Computed values

Calculations on Si-XII with spline MEAM (force field) (remark: doubtful: this method may have relaxed the cell to another structure than the given one) yield an energy relative to the lonsdaleite structure of 151.9 meV/atom.